DFT results

r²SCAN predicts that a Mn dopant on a Rh site in Rh$_3$Bi$_2$S$_2$ (space group R-3m, rhombohedral) (1 in every 12 substituted) (remark: doubtful) has a net spin moment of the cell of 5.001 μB.
LDA predicts that a Sb dopant on a Ta site in TaNb$_2$MoS$_8$ (space group P-6m2, hexagonal) (1 in every 4 substituted) (remark: doubtful) has a net spin moment of the cell of 0.003 μB.
r²SCAN predicts that a P dopant on a Si site in stishovite (SiO$_2$) (1 in every 8 substituted) has a net spin moment of the cell of 0.969 μB and a largest spin moment on one atom of 0.330 μB.
GGA-PBEsol predicts that a neutral vacancy on the In sublattice (next to 3 As and 1 P) in In$_2$Ga$_2$PAs$_3$ (space group Pm, monoclinic) (32-atom host supercell) (remark: doubtful) has a net spin moment of the cell of 0.168 μB and a largest spin moment on one atom of 0.019 μB.
GGA-PBEsol gives a Bi dopant on a Sn site (6-fold site) in a sheet of Sn$_2$O$_3$ (1 in every 12 substituted) a net spin moment of the cell of 1 μB and a largest spin moment on one atom of 0.121 μB.
r²SCAN+D3(BJ)-ATM gives a neutral Cu interstitial in Cs2SbSnH (space group P-1) (30-atom cell) a net spin moment of the cell of 1 μB and a largest spin moment on one atom of 0.178 μB.
r²SCAN predicts that a neutral vacancy on the In sublattice (site 2 of 4) in In$_4$AlP$_2$As$_3$ (space group P1, triclinic) (30-atom host supercell) (remark: doubtful: the moment doesn't fit the electron count, so bands are partly filled on this k-mesh) has a net spin moment of the cell of 1.204 μB and a largest spin moment on one atom of 0.365 μB.
r²SCAN+D3(BJ)-ATM gives a Sn dopant on an Al site in YAlO$_3$ (space group Pnma, orthorhombic) (1 in every 8 substituted) a net spin moment of the cell of 1 μB and a largest spin moment on one atom of 0.241 μB.
r²SCAN+rVV10 predicts that neutral interstitial Li in double perovskite Ba$_2$MoNiO$_6$ (40-atom host supercell) (remark: not the ground state) has a net spin moment of the cell of 9 μB and a largest spin moment on one atom of 1.698 μB.
r²SCAN+D3(BJ) gives a neutral vacancy on the Sb sublattice (8-fold site) in KMg$_4$Sb$_3$ (space group P4/mmm, tetragonal) (32-atom host supercell) (remark: doubtful: the moment doesn't fit the electron count, so bands are partly filled on this k-mesh) a net spin moment of the cell of 0.500 μB and a largest spin moment on one atom of 0.020 μB.
LDA gives a Ta dopant on a Mo site (site 3 of 3) in WMo$_3$Se$_4$Te$_4$ (space group Pmm2, orthorhombic) (1 in every 6 substituted) (remark: doubtful: the moment doesn't fit the electron count, so bands are partly filled on this k-mesh) a net spin moment of the cell of 0.658 μB and a largest spin moment on one atom of 0.126 μB.
PBEsol+SOC predicts that a Cr dopant on a Cu site (site 1 of 2) in monoclinic Cu$_2$SiS$_3$ (25% Cr substitution) has a net spin moment of the cell of 5 μB, a largest spin moment on one atom of 3.889 μB and a largest orbital moment on one atom, in size of 0.011 μB.
GGA-PBEsol predicts that a neutral Nb-on-Bi antisite defect in BiNbO$_4$ (space group I4$_1$/a, tetragonal) (24-atom host supercell) has a net spin moment of the cell of 1.987 μB and a largest spin moment on one atom of 0.841 μB.
mTASK predicts that Re substituting for Ni in L12 Ni3Fe (space group Pm-3m) (1 in 24) (remark: doubtful) has a net spin moment of the cell of 42.71 μB.
r²SCAN gives a Cd dopant on a Li site in trigonal KLiSO$_4$ (1 in every 6 substituted) a net spin moment of the cell of 1 μB and a largest spin moment on one atom of 0.194 μB.
SCAN predicts that a neutral vacancy on the Ge sublattice (site 1 of 3) in SiGe (space group P-6m2, hexagonal) (36-atom host supercell) (remark: doubtful: the moment doesn't fit the electron count, so bands are partly filled on this k-mesh) has a net spin moment of the cell of 1.375 μB and a largest spin moment on one atom of 0.123 μB.
GGA-PBEsol predicts that Sb substituting for Se (site 1 of 3) in Cd4Se3Te (space group Pc) (1 in 12) (remark: doubtful) has a net spin moment of the cell of 0.164 μB and a largest spin moment on one atom of 0.034 μB.
GGA-PBEsol gives a S dopant on a Cl site in Ag$_2$ClBr (space group I-42d, tetragonal) (1 in every 8 substituted) (remark: doubtful) a net spin moment of the cell of 1.002 μB and a largest spin moment on one atom of 0.206 μB.
r²SCAN predicts that a Hg dopant on an Al site in TiAl$_2$Br$_8$ (space group C2/c, monoclinic) (1 in every 8 substituted) has a net spin moment of the cell of 7 μB and a largest spin moment on one atom of 1.673 μB.
GGA-PBEsol predicts that substitutional Cr (site 2 of 2) in 4H-Ge (1 in every 32 substituted) (remark: doubtful: the moment doesn't fit the electron count, so bands are partly filled on this k-mesh) has a net spin moment of the cell of 2.263 μB and a largest spin moment on one atom of 2.533 μB.
r²SCAN+D3(BJ) predicts that a neutral vacancy on the Br sublattice in a sheet of Cu$_2$SnBr$_6$ (36-atom host supercell) has a net spin moment of the cell of 0.999 μB and a largest spin moment on one atom of 0.159 μB.
rVV10 predicts that a S dopant on an I site in CaMn$_2$I$_6$ (space group P-31m, trigonal) (1 in every 18 substituted) has a net spin moment of the cell of 29 μB and a largest spin moment on one atom of 4.517 μB.
rVV10 gives a neutral Mo vacancy (next to 2 S, 2 Se and 2 Te) in Mo3S3Se2Te (space group P1) (36-atom cell) (remark: doubtful: it relaxed to a cell whose proportions differ from the given one's by over 8%) a net spin moment of the cell of 1.758 μB and a largest spin moment on one atom of 0.246 μB.
rVV10 gives a neutral Al vacancy in Al2B5N7 (space group Cm) (70-atom cell) (remark: doubtful: the cell isn't fully relaxed) a net spin moment of the cell of 2.335 μB and a largest spin moment on one atom of 0.434 μB.
GGA-PBEsol gives a Na dopant on a Ca site in CaZrF$_6$ (space group Cmme, orthorhombic) (1 in every 4 substituted) (remark: doubtful: the moment doesn't fit the electron count, so bands are partly filled on this k-mesh) a net spin moment of the cell of 0.868 μB and a largest spin moment on one atom of 0.104 μB.
GGA-PBEsol predicts that a P dopant on an O site in cubic KTaO$_3$ (1 in every 24 substituted) has a net spin moment of the cell of 1 μB and a largest spin moment on one atom of 0.442 μB.
LDA gives a neutral vacancy on the Si sublattice (site 3 of 8) in Sn$_3$GeSi$_8$ (space group P3m1, trigonal) (48-atom host supercell) (remark: doubtful) a net spin moment of the cell of 0.222 μB and a largest spin moment on one atom of 0.091 μB.
GGA-PBEsol predicts that a neutral Ti-on-Cr antisite (site 1 of 2) in NiCr2TiO6 (space group R3) (40-atom cell) has a net spin moment of the cell of 14 μB and a largest spin moment on one atom of 2.469 μB.
HSE gives a neutral vacancy on the P sublattice (site 1 of 3) in InAl$_5$P$_3$Sb$_3$ (space group P3m1, trigonal) (48-atom host supercell) (remark: doubtful) a net spin moment of the cell of 0.500 μB and a largest spin moment on one atom of 0.065 μB.
r²SCAN predicts that an Ag dopant on a Sc site in wolframite-type ScTaO$_4$ (space group P2/c, monoclinic) (25% Ag substitution) has a net spin moment of the cell of 2 μB and a largest spin moment on one atom of 0.810 μB.
HSE predicts that a Bi dopant on a Sn site in VSnPt$_2$Se$_8$ (space group P2/m, monoclinic) (1 in every 4 substituted) (remark: doubtful: the cells may differ in a second way, such as a distortion that only some of them made, so their differences needn't come from the stated change) has a net spin moment of the cell of 5.609 μB and a largest spin moment on one atom of 1.708 μB.
r²SCAN+rVV10 predicts that the neutral O self-interstitial in Cs$_4$FeO$_3$ (space group P-1, triclinic) (32-atom host supercell) has a net spin moment of the cell of 16 μB and a largest spin moment on one atom of 3.732 μB.